compound  space group  system  theory  remark  result
bare amorphous HfO2  -  reaction HfCl4 → HfCl3* + Cl* (dissociative adsorption), 1.19 nm² cell  RPBE//r2SCAN+rVV10  r2SCAN+rVV10 missed its lab check on barriers; a higher saddle may lie on the way; a lower path may exist; one patch of a glass that a learned potential made  activation energy from the adsorbed state 1.35 eV
hydroxylated α-Al2O3(0001), with 15.3 bridging OH per nm²  -  band of the symmetric Si-C stretch of CH3 bonded to Si (one mode per cell) at the reacting site before the step O-SiMe3* + ZnEt2 → O-ZnEt* + SiMe3Et (earlier: SiMe3(NMe2) binds at O-H and loses NMe2 as HNMe2), 1.4 nm² cell  r2SCAN+rVV10  not checked against measurements  IIR per cell (E ⊥ surface) 8.6 km/mol
a-As2Se3  -  one H2 molecule, at rest in the lowest-energy site of one cell, centered 3.09 Å from the nearest atom of the pristine glass, shortest contact H–Se 2.98 Å  r2SCAN+rVV10  a learned potential made the glass  ω_harm of the guest (highest mode, fixed host) 4270 1/cm; 2nd highest guest harmonic frequency in the frozen-host approximation 330 1/cm; 3rd highest harmonic frequency of the guest (host atoms fixed) 290 1/cm; rigid-host harmonic frequency ω of guest mode 4 (in descending order of frequency) 250 1/cm; rigid-host harmonic frequency ω of guest mode 5 (in descending order of frequency) 200 1/cm; rigid-host harmonic frequency ω of guest mode 6 (in descending order of frequency) 150 1/cm
monoclinic HfO2(010) between TiN(001) electrodes  -  N atom (bonded to 1 N at 1.40 Å and 4 Ti at 1.99 to 2.13 Å; 2.5 Å from the defect's centre; 0.3 Å into the electrode from the electrode's outer plane) at interstitial O (2.3 Å into the electrode from the electrode's outer plane) in a stack  LAK ΔSCF on r2SCAN geometries  atoms' shifts narrowly missed their lab check; one small model of the interface; the stack has a lower, rebuilt form; includes a wider rearrangement of the stack; atoms move off their sites  N 1s BE (vs. EF, calibrated to one measured line) 397.94 eV; N 1s binding energy shift with respect to the average peak position within the electrode without the defect 0.97 eV
HfF4(-111)  -  reaction Hf* + 4 F* + 2 C2H6(g) → Hf vacancy + HfF2(C2H5)2(g) + 2 HF(g) at a top Hf atom (originally bonded to 6 F), 1.78 nm² cell  HSE06-D3(BJ)//r2SCAN+rVV10  r2SCAN+rVV10 missed its lab check on which materials etch  overall reaction energy, normalised to the number of atoms removed 7.42 eV
diamond cubic Si  Fd-3m  Te on Si's site next to a vacancy of Si, charge 0, spin 1, about C3v symmetry, nucleus: Te with 3 Si at 2.60 Å, part of the defect, 3.53 Å from the atom with the most spin  hybrid DFT (HSE06)  the ground state is unsure; the isotropic part lacks core polarization; in a test radical the isotropic part was over 25% off the all-electron value  tellurium-125 principal hyperfine constant smallest in magnitude 104 MHz; second-largest-magnitude principal hyperfine constant of ¹²⁵Te 118 MHz; ¹²⁵Te Azz (principal hyperfine value of largest magnitude) 118 MHz
bulk solid SrF2  Fm-3m  etch reaction SrF2(s) + 2 pyridine(g) → SrF2(py)2(g) (py = pyridine)  HSE06-D3(BJ)//r2SCAN+rVV10  only r2SCAN+rVV10 has a lab check's verdict  overall reaction energy, normalised to the number of atoms removed 2.76 eV
Si(OH)3-Si(SiH3)2GeH3 as a SiGe cluster model, Si-Si bond oxidized by CH3CO3H(aq)  -  explicit solvation by 3 extra waters, 1 molar etchant, oxidation in more than one elementary step  LC-ωPBE-D3(BJ)/SMD//B3LYP-D4  this method missed its lab check; the change with temperature is unreliable  log₁₀(k_TST/s⁻¹) per bond (80 °C, [etchant] = 1 M) -1.2
protolytic elimination of HCl from GeCl4 + CH3CH(CH3)OH to form GeCl3OCH(CH3)2 in the gas phase  -  -  ωB97X-D3(BJ)  -  newly formed Ge–O bond distance in product 1 1.73 Å; MBO of the newly formed Ge–O bond in product 1 1.12; charge on Ge in the first product from Hirshfeld population analysis 0.48 e; H-Cl bond length in the second product (bond formed by the reaction) 1.28 Å; MBO of the newly formed H–Cl bond in product 2 0.99
Zn-Zr co-doped h-BN-like GaN (16.7% Zn, 16.7% Zr of cation sites), constrained to be planar  -  on a wurtzite-phase (0001) template at 0% epitaxial strain, single quasirandom Ga32Zn8Zr8N48 supercell  r2SCAN+rVV10  not checked against measurements  ΔE vs. wurtzite film 362.7 meV per formula unit
amorphous In-Ga-Zn oxide (In:Ga:Zn = 5:1:3)  -  O atom (bonded to 2 In and 2 Zn; 2.72 Å from the defect) at an O vacancy holding two H (charge 0; as two H on metals; the missing O was bonded to 2 In, 1 Ga and 1 Zn; nearest metals Zn at 2.1 Å, Ga at 2.1 Å, In at 2.2 Å, In at 2.3 Å and In at 3.4 Å)  LAK on r2SCAN geometries  such values missed their lab check; a learned potential made the glass  ¹⁷O quadrupolar coupling constant C_Q -2.87 MHz
trisilylamine adsorbed on chlorinated rutile TiO2(110), with 2.6 terminal Cl and 2.6 bridging Cl per nm²  -  coverage 0.87 per nm², intact  RPBE-D3//r2SCAN+rVV10  not checked against measurements; depends on the slab's thickness; at best metastable, as a reacted form is lower in r2SCAN+rVV10  E_slab+ads − E_slab − E_ads,free -0.84 eV
alpha-quartz GeO2  P3_121, trigonal  Ru interstitial, lowest-energy structure on the migration pathway  hybrid DFT (HSE06)  not checked against measurements  charge-state +1 relaxation volume, Fermi level pinned to the valence band edge 9.2 Å^3; relaxation volume for q = +1, EF at the CBM 18.2 Å^3
gas-phase dissociative ionization e⁻ + LaCl2(NHtBu) → LaCl(NHtBu) + Cl⁺ + 2 e⁻  -  -  ωB97M-V//ωB97X-D3(BJ)  not checked against measurements  reaction threshold energy from thermochemistry at 0 K 18.42 eV
α-quartz SiO2(0001) with 9.7 geminal silanols per nm²  -  band of the O-H stretch of hydrogen-bonded OH bonded to Si (the lower in wavenumber of 2 such; 4 modes per cell) at the reacting site before the step O-H* + HfCl4 → O-HfCl3* + HCl, cell covering 1.4 square nanometres  DFT (PBEsol)  such values missed their lab check in r2SCAN+rVV10  ω_harm (intensity-weighted mean) 3155 1/cm
amorphous indium gallium zinc oxide with an atomic ratio of In:Ga:Zn = 1:2:1  -  Ga atom (bonded to 4 O; 2.69 Å from the defect) at an O vacancy (charge +2; the missing O was bonded to 2 Ga and 1 Zn; nearest metals Ga at 2.5 Å, Zn at 2.7 Å, Ga at 2.7 Å, Ga at 2.9 Å and Ga at 3.1 Å)  LAK on r2SCAN geometries  such values missed their lab check; a learned potential made the glass  C_Q(⁷¹Ga) 27.8 MHz
H3PO4-promoted Si–N hydrolysis of the silicon nitride model cluster SiF3-NHSiF3 in water  -  explicit solvation by 3 further H2O, 1 mol dm⁻³ etchant, by an associative mechanism  r2SCAN-D4/SMD//B3LYP-D4  this method missed its lab check; the change with temperature is unreliable; ωB97M-V's Si-N barriers are far below those from measured etch rates  log₁₀(k_TST/s⁻¹) per bond (80 °C, [etchant] = 1 M) 7.2; log₁₀(k_TST/s⁻¹) per bond (160 °C, [etchant] = 1 M) 6.3
intermediate in the aqueous cleavage of the Si-O bond of Si(OH)3-OSi(NH2)3 (a cluster model of silicon oxynitride) by OH⁻  -  3 further explicit waters, etchant at 1 mol/L, associative path; at this point: adduct  ωB97M-V/SMD//B3LYP-D4  -  WBI(Si–O_leaving) 0.49; central Si atomic charge (IAO) 1.85 e; net atomic charge of the leaving O from IAO population analysis -1.01 e
Ru(0001), with a quarter layer of O in hcp hollows (2×2)  -  band of the Ru-O stretch of O bonded to three Ru and Ti (the lower in wavenumber of 2 such; 2 modes per cell) at the reacting site after the step Ti(NMe2)4 → Ti(NMe2)3* + NMe2*, cell covering 1.0 square nanometres  DFT (PBEsol)  the product may have lower forms  mean length of the bonds involved in the stretch 2.082 Å
amorphous indium gallium oxide with an atomic In:Ga ratio of 1:1  -  O atom (bonded to 1 In and 2 Ga; 3.74 Å from the defect) at an O vacancy (charge 0; the missing O was bonded to 1 In and 2 Ga; nearest metals Ga at 1.4 Å, In at 1.9 Å, Ga at 2.2 Å, In at 3.6 Å and Ga at 3.7 Å)  DFT (r2SCAN)  such values missed their lab check; a learned potential made the glass  ¹⁷O quadrupolar coupling constant C_Q 5.29 MHz; ηQ 0.07
rutile SnO2  P42/mnm  In on Sn's site, charge +1, spin 1, about C2v symmetry, nucleus: Sn with 6 O at 2.00 to 2.17 Å, 2.17 Å from the atom with the most spin, mean of 2 alike  DD-PBE0 on HSE06 geometries  -  Voronoi spin population of the atom -0.006 electrons
(Be, Hf)-codoped GaN in the rocksalt structure (25% and 25% of cation sites, respectively)  -  relaxed lattice parameters and positions (zero stress), one Ga24Be12Hf12N48 SQS, no configurational averaging  HSE06 on r2SCAN+rVV10 geometries  not checked against measurements  valence-band maximum relative to that of the wurtzite phase, aligned at the anions -0.01 eV; conduction band minimum relative to that of the wurtzite phase, anion-aligned -0.13 eV
unpassivated, adsorbate-free Ge(001) surface, 2×1  -  reaction SnH4(g) → SnH3* + H* (dissociative adsorption) at the two atoms of one dimer (bare Ge and bare Ge), cell cross-section 2.56 nm² parallel to the surface  RPBE//r2SCAN+rVV10  not checked against measurements  binding energy before reaction (negative if bound) -0.03 eV; product energy referenced to the separated reactants -1.15 eV
amorphous Al2O3 on amorphous InGaZn4O7  -  O atom (bonded to 1 H at 0.96 Å and 3 In at 2.20 to 2.40 Å; bonded to the added H; 2.5 Å into the amorphous InGaZn4O7 from the interface) at interstitial H (charge +1; 2.1 Å into the amorphous InGaZn4O7 from the interface) in a stack  hybrid DFT (HSE06)  one small model of the interface  q_O (IAO, ground state) -0.76 e
reaction Rh(MeCp)(chd)* + O* → Rh(MeCp)* + cyclo[CH(O)CHCH2CH2CHCH]* on Rh(211) precovered with 7.9 O per nm²  -  1.78 nm² cell, chd: 1,3-cyclohexadiene  optB88-vdW//rev-vdW-DF2  the same calculation in rev-vdW-DF2 missed its lab check on clean surfaces' barriers; the layer rearranges into a higher form than its reference, and a lower one may exist; the barrier may be too low, as DFT didn't follow the whole path; an earlier saddle may be higher; it binds differently on the clean surface; the clean surface's cell may differ in width  change in transition-state energy from the clean surface, with both energies relative to the gas 2.25 eV
bare wurtzite ZnO(10-10)  -  ligand transfer O* + BF3 → O-BF2* + F*, which hands F to a top Zn atom (originally bonded to 3 O), 1.34 nm² cell  HSE06-D3(BJ)//r2SCAN+rVV10  not checked against measurements; a higher saddle may lie on the way; the saddle covers only a later part of the step  transition-state energy relative to the separated reactants -1.27 eV
entrance-channel complex of the gas-phase WH3F3 + BH3 → WH4F2 + BH2F exchange reaction  -  singlet spin state  ωB97X-D3(BJ)  -  entropy difference ΔS vs. free reactants (298 K, 1 bar) -148.7 J/(mol K); internuclear distance R(W–B) of the additional bond between the two reactant fragments 2.40 Å; Mayer bond order of the additional W–B bond between the two reactants 0.43; internuclear distance R(H–B) of the additional bond between the two reactant fragments 1.37 Å; Mayer bond order of the additional H–B bond between the two reactants 0.41; total Hirshfeld charge of the reactant 1 fragment 0.17 e
Ir  Fm-3m, cubic  cleavage through a sheet of Ti on Ir sites in the (111) plane, 3.91 Ti atoms/nm² (1 per 4 primitive in-plane cells), charge-neutral supercell, cleavage plane between atomic layers 2.22 Å apart, Ti in the crystal prior to cleavage  DFT (r2SCAN)  -  q_Bader(Ti) 1.62 e; nearest Ti–Ir separation 2.715 Å; out-of-plane expansion at the sheet 0.04 Å
amorphous indium gallium zinc oxide with an atomic ratio of In:Ga:Zn = 2:3:1  -  O atom (bonded to 1 In and 2 Ga; 1.66 Å from the defect) at an O vacancy with one H 5.5 Å away (charge +1; as H on metal; the missing O was bonded to 1 In and 2 Ga; the metals nearest to the vacant site are Ga at 1.8 Å, Ga at 2.1 Å, In at 2.3 Å, Ga at 2.8 Å and Ga at 3.3 Å)  LAK on r2SCAN geometries  such values missed their lab check; a learned potential made the glass  ¹⁷O quadrupolar coupling constant C_Q 5.43 MHz
amorphous indium gallium zinc oxide with an atomic ratio of In:Ga:Zn = 1:3:2  -  Ga atom (bonded to 4 O; 2.84 Å from the defect) at an O vacancy holding one H (charge +1; as H on metal; the missing O was bonded to 2 Ga and 1 Zn; nearest metals Ga at 1.8 Å, Zn at 2.0 Å, Ga at 2.8 Å, Zn at 3.3 Å and Ga at 3.5 Å)  HSE06 on r2SCAN geometries  such values missed their lab check; a learned potential made the glass; includes a lasting rearrangement of the glass  C_Q(⁷¹Ga) 23.5 MHz
antipolar orthorhombic Pbca HfO2 with 1.56% uncompensated O vacancies on the O sites  -  constrained to polar-phase (001) (ε_biaxial = 0%), own most stable orientation, Hf32O63 per cell  DFT (PBEsol)  not checked against measurements  shortest edge length of the pseudo-cubic unit cell 4.993 Å; intermediate pseudocubic lattice parameter 5.017 Å; max(apc, bpc, cpc) 5.227 Å
amorphous indium gallium oxide with an atomic In:Ga ratio of 1:2  -  Ga atom (bonded to 4 O; 2.30 Å from the defect) at an O vacancy holding two H (charge 0; as two H on metals; the missing O was bonded to 2 In and 1 Ga; nearest metals Ga at 1.9 Å, Ga at 2.7 Å, In at 2.9 Å, Ga at 3.2 Å and In at 3.3 Å)  LAK on r2SCAN geometries  such values missed their lab check; a learned potential made the glass  C_Q(⁷¹Ga) 21.0 MHz